Simulation summary

Compound  Space group  System  Theory  Cell volume per atom [Å3/atom]
Cs2KCrBrCl5  I4mm  -  DFT (PBEsol)  30.1
Sc2IrCu  Fm-3m  -  PET-OMAD-S (machine-learned potential)  16.3
Nb6Cr2Sn  Imm2  -  DFT (PBEsol)  16.4
Ti3V2Hf3  Immm  -  DFT (r2SCAN)  18.0
Cu2SiSeS2  Cc  -  hybrid DFT (HSE06)  18.8
SrPb4Se4S  Immm  -  hybrid DFT (HSE06)  29.1
Au2CuSb  P4/mmm  -  DFT (r2SCAN)  18.3
Re2GaC  P6_3/mmc  at 5 GPa  DFT (PBEsol)  12.1